With r2SCAN+rVV10, we obtain for Fm-3m Ag(111) on R-3m Bi2Te2S(0001) a minimum interfacial distance of 2.81 Å and a dipole-induced potential shift at the interface of 0.336 eV. Calculations on Ge$_{3}$Te$_{2}$Se (No. 164) with r2SCAN+rVV10 yield a theoretical bandgap energy of 0.15 eV.